Calculated properties

Task: estimate the LAK on r2SCAN geometries result for an In atom (bonded to 3 O and 1 H; to 4 O without the defect; 1.80 Å from the defect) at an O vacancy holding two H (charge +2; as one H on metal and a hydroxyl; the missing O was bonded to 1 In, 1 Ga and 2 Zn; nearest metals In at 2.0 Å, Zn at 2.2 Å, Zn at 2.4 Å, Ga at 2.6 Å and Zn at 3.5 Å) in amorphous In-Ga-Zn oxide (In:Ga:Zn = 1:1:2) (remark: such values missed their lab check, which had only other elements; a learned potential made the glass; includes a lasting rearrangement of the glass; the sign means little, as η is near 1).
Answer: ¹¹⁵In quadrupole coupling C_Q (eQV_zz/h) 108 MHz

Q: What does HISS give for N_O in amorphous In-Ga oxide (In:Ga = 2:1) (relative to half a molecule each of N2 and O2, electron chemical potential at the CBM, O site with original nearest neighbours Ga at 1.85, 1.87 Å and In at 2.30 Å) (remark: a learned potential made the glass; not checked against measurements, and a related check on crystals missed; one site in one model; may include the glass's own relaxation)?
A: The formation energy of the defect in the +1 charge state is 5.89 eV and the formation energy of the defect in the -1 charge state is 3.95 eV.

Task: estimate the transition-state theory on rev-vdW-DF2//r2SCAN+rVV10 result for the reaction Mo(PhEt)2 → C16H19Mo* + H* (by C-H scission; Mo(PhEt)2 = bis(ethylbenzene)molybdenum) at a full inhibitor layer of (dimethylamino)trimethylsilane (bound by SiMe3(NMe2) → SiC5H14N* + ½ H2; 2.0 per nm²) on Mo (110), bare (10 Pa gas pressure, 1.54 nm² cell) (remark: not checked against measurements; an unconfirmed saddle; with estimated vibrations).
Answer: Arrhenius parameter Ea for the rate constant from the adsorbed state at 250 °C 1.00 eV, base-10 logarithm of the unimolecular rate constant from the adsorbed state in s⁻¹ at 250 °C 2.8 and log10 of the reverse rate constant in s⁻¹ at 250 °C 2.0

Q: What does HSE06 (partly with r2SCAN force constants) + T-matrix and Boltzmann transport give for Er on Si's site in zinc-blende GeSi (F-43m) (ordered model, charge +1, Er relaxed off the site, no free-carrier scattering) (remark: the same calculation in r2SCAN missed its lab check on dopants that give free carriers; rough, as its electronic state depends on the k-points; the real, disordered material conducts heat much less well)?
A: The lattice thermal conductivity at 300 K for a defect concentration of 1 × 10¹⁷ cm⁻³ is 130 W/mK, the κph (T = 300 K, n_def = 1 × 10¹⁸ cm⁻³) is 113 W/mK, the phonon thermal conductivity at 300 K and a defect density of 1 × 10¹⁹ cm⁻³ is 70.1 W/mK and the κL at 300 K with 1 × 10²⁰ defects/cm³ is 26.0 W/mK.

Task: estimate the HSE06 (partly with r2SCAN force constants) + T-matrix and Boltzmann transport result for Ag on Al's site in wurtzite AlN (P63mc) (charge -2, no free-carrier scattering, 1e20 defects/cm³) (remark: the same calculation in r2SCAN missed its lab check on dopants that give free carriers; the defect's scattering is probably a little low; from a small supercell, whose images affect the defect strongly).
Answer: lattice thermal conductivity perpendicular to the c axis at 300 K 118 W/mK and lattice contribution to the thermal conductivity in the c direction at 300 K 118 W/mK

Q: What does CCSD(T)//ωB97X-D3(BJ) give for the gas-phase ion-pair formation e⁻ + Si(tBu)F2 → Si(tBu)F⁺ + F⁻ + e⁻ (remark: not checked against measurements)?
A: The Eth (thermochemical, 0 K) is 10.03 eV.

Q: What does transition-state theory on ωB97M-V//r2SCAN+rVV10 give for the reaction C5HF6O2* + H2 → Hhfac + H* at a full inhibitor layer of hexafluoroacetylacetone (enol) (bound by Hhfac + NH2* → C5HO2F6* + NH3; 1.7 per nm²) on amorphous Si3N4 with 4.3 NH2 and 4.3 NH per nm² (1.16 nm² cell, gas at 10 Pa) (remark: r2SCAN+rVV10 missed its lab check on layers' densities and losses; its edge-sharing tetrahedra may be unusually reactive; one patch of a glass that a learned potential made; the slab has a lower form)?
A: The log10 of the site-normalised net rate (s⁻¹) at 150 °C, parallel reactions not considered is -25.4, the log10 of the site-normalised net rate (s⁻¹) at 250 °C, parallel reactions not considered is -20.2, the log10 of the site-normalised net rate (s⁻¹) at 350 °C, parallel reactions not considered is -16.7 and the log10 of the site-normalised net rate (s⁻¹) at 450 °C, parallel reactions not considered is -14.1.

Task: estimate the PBE0-D3(BJ)//ωB97X-D3(BJ) result for the gas-phase abstraction pathway from NbI5 + H to NbI4 + HI (remark: the same calculation in ωB97M-V missed its lab check on transition metals' reaction enthalpies).
Answer: enthalpy change from reactants to products at 298 K -159.6 kJ/mol